DFT results

Q: What does DFT-PBEsol give for CoLi₂O₂S₂Sr₂ (I4/mmm, no. 139)?
A: The transverse elastic wave velocity in the polycrystal is 3.325 km s⁻¹ and the Debye temperature from elastic wave velocities is 441.6 K.

Q: What does DFT-PBEsol give for MgCuP (P4/nmm)?
A: The wavenumber of the lowest-lying optical phonon at the Brillouin zone centre (negative if imaginary) is 123.0 1/cm.

Q: What does DFT-r2SCAN give for Cu2GaGe3 (P-4m2)?
A: The D(E) averaged from about 0.2 eV below to about 0.2 eV above E_F is 0.242 states/eV per atom, the direction-averaged ω_p is 7.459 eV, the intraband plasma energy for polarisation parallel to the basal plane is 7.366 eV, the c-axis Drude plasma frequency is 7.641 eV, the ρ_0λ averaged over transport directions is 9.550 10⁻¹⁶ Ω m² and the basal-plane ρλ is 9.506 10⁻¹⁶ Ω m².

Q: What does DFT-PBEsol give for Al₃BGaP₅ (R3m, no. 160) ((0001) biaxial strain, ε = +2%) (remark: doubtful)?
A: The total (electronic + ionic) dielectric constant is 11.7.

Task: estimate the DFT-PBEsol result for Al₂HfTi (P4/mmm, no. 123).
Answer: elastic constant C13 88.85 GPa, elastic constant C33 171.6 GPa, elastic constant C44 112.0 GPa, direction-averaged ω_p 5.055 eV, intraband plasma energy for polarisation parallel to the basal plane 5.212 eV and c-axis Drude plasma frequency 4.726 eV

Q: What does rVV10 give for BrCdI₃Zn (P1, no. 1)?
A: The G_VRH is 3.05 GPa, the polycrystalline Young's modulus (Hill) is 8.32 GPa and the Poisson's ratio (Hill) is 0.363.

Task: estimate the RPA@r²SCAN result for Cu₃Ti (Fm-3m, no. 225).
Answer: E_form -0.05 eV atom⁻¹

Task: estimate the DFT-r2SCAN result for InMn (P6/mmm, no. 191) (+2% strain applied along the [11-20] axis) (remark: without LO-TO splitting).
Answer: highest phonon wavenumber at q = 0 (without LO–TO splitting) 248 1/cm

Q: What does DFT-PBEsol give for CoCu₂Ni₃Sn₂ (Fmmm, no. 69) (remark: without LO-TO splitting)?
A: The highest phonon wavenumber at q = 0 (without LO–TO splitting) is 270 1/cm.

Q: What does DFT-r2SCAN give for Mn₃SiTa₂ (R-3m, no. 166)?
A: The mass density is 11.45 g cm⁻³, the average nearest-neighbor distance ⟨d_NN⟩ is 2.556 Å, the lattice parameter a is 4.858 Å, the c lattice constant is 11.80 Å and the ⟨d⟩ from the Ta site to its 16 NNs is 2.872 Å.

Q: What does r²SCAN+rVV10 give for Ba2MnTeO6 (Fm-3m) (-0.75% biaxial strain in the (001) plane) (remark: not the ground state)?
A: The net magnetic moment μ is 0.50 μB per atom.

Q: What does vdW-DF2 give for BaO₈PdV₂ (P-3, no. 147) ((11-20) biaxial strain, ε = -2%)?
A: The calculated smallest direct gap is 1.617 eV.